DFT results

compound, symmetry, theory, ν_VRH, polycrystalline longitudinal sound velocity [km s⁻¹], polycrystalline shear wave velocity [km s⁻¹], Debye temperature from elastic constants [K]
Sc6Ga2N, Fm-3m, r2SCAN, 0.234, 6.164, 3.633, 450.2